Calculated properties

formula & system & theory & remark & result \\
\hline
reaction MoO2(acac)2* → MoO2(acac)* + acac* on Mo(321) precovered with 5.4 CH3 per nm² & 1.67 nm² cell, acac: acetylacetonate & r2SCAN+rVV10//rev-vdW-DF2 & the same calculation in rev-vdW-DF2 missed its lab check on clean surfaces' barriers; the barrier may be far too high, as the path may not begin at the reactant's lowest pose; the layer rearranges into a higher form than its reference, and a lower one may exist; the search may have missed a lower arrangement of the layer; DFT didn't follow the whole path & transition-state level on the energy profile, with the gas-phase reactant as zero -4.05 eV \\
Si(GeH₃)(OH)₂–GeH₃ + H2O (aqueous Si–Ge cleavage, SiGe cluster model) & 6 additional explicit water molecules, pure water, associative mechanism & LC-ωPBE-D3(BJ)/SMD//B3LYP-D4 & this method missed its lab check; ωB97M-V's barriers for Ge and SiGe are far above those from measured etch rates & Δ‡G at 25 °C (greatest increase from the reactants or any preceding local minimum) 84.2 kJ/mol; per-bond log10 TST rate (rate in s⁻¹) in water alone at T = 25 °C -2.0 \\
4H-SiC & Si-site vanadium neighboring an interstitial F atom, 4H polytype, charge +2, on the Si site with 4 C at 1.88 to 1.89 Å, atom: C with 1 F at 1.46 Å and 3 Si at 1.87 Å, 1.5 Å from the defect & r²SCAN & - & ground-state q_Bader(C) -1.50 e; change in C Bader charge relative to the perfect crystal 1.23 e \\
NbN(100) slab, initially bare, with H surface coverage of 20.6 atoms per square nanometre & periodic surface cell, 0.78 nm² in area & r2SCAN+rVV10 & a rebuilt layer, which a real surface needn't reach & initial-state mean Bader charge of the surface niobium atoms that go on to bond 1 added H 1.72 e; mean atoms-in-molecules (AIM) Bader charge after the modification for surface Nb having 1 added H in its coordination shell 1.65 e; pre-modification average Nb–N back-bond distance (bonds that remain unbroken) at surface Nb sites that bind 1 added H 2.206 angstrom; average length of the unbroken Nb–N back bonds after surface modification, for surface Nb atoms with 1 added H attached 2.225 angstrom \\
t-PbTiO₃(001) (space group P4mm) between Co-terminated CoAl(001) electrodes in short circuit & TiO₂-terminated bottom, PbO-terminated top, 16 cation monolayers, CsCl-prototype CoAl electrodes strained to match the film, abrupt single-domain supercell & r2SCAN+rVV10 & not checked against measurements; carriers spilled into the film in r2SCAN+rVV10, so barriers and fields reflect a pinned band edge, not the interface & first-order offset voltage applied to the top electrode to make Pup and P_down equally stable -0.26 V \\
a free-standing (111) film of 6 cation layers cut from polar orthorhombic (Pca21) HfO2 & polar axis c, with 1 × (OH⁻ added on the positive face and H⁺ added on the negative face), doped with 2 La for Hf and 1 O vacancy per 45 Å² cell, dopants in the outermost cation layer at the polarization's negative face & one-shot HSE06 on r2SCAN+rVV10 orbitals and geometries & not checked against measurements; includes a lasting rearrangement of the host & La dissolution energy from hexagonal-phase La₂O₃, with monoclinic HfO₂ as by-product -0.686 eV per La \\
tetragonal (P42/nmc) Hf0.5Zr0.5O2 & clamped to the polar phase's (101) plane at -1% biaxial strain, in its own lowest orientation, one quasi-random Hf16Zr16O64 cell & r²SCAN & the same calculation in r2SCAN+rVV10 missed its lab check & ΔE vs. polar Pca21 film 58.8 meV per formula unit \\
non-crystalline In-Ga oxide of metal composition In:Ga = 1:2 & Ga atom (bonded to 5 O; to 4 O without the defect; 2.51 Å from the defect) at interstitial H (charge -1; as a hydroxyl; nearest metals Ga at 2.3 Å, Ga at 2.5 Å, In at 2.5 Å, Ga at 2.9 Å and In at 3.0 Å) & r²SCAN & not checked against measurements; a learned potential made the glass; metals trap two of the electrons, and in HSE06 such forms are almost never as stable as charge +1; includes a lasting rearrangement of the glass; without the cell's charged background, about 0.2 eV higher per unit of positive charge; with the core hole its sign may differ & Ga 1s binding energy shift without final-state effects, relative to the Ga average in the defect-free film -0.07 eV; Ga 1s BE shift (initial state only, same atom, defective minus pristine) 0.19 eV \\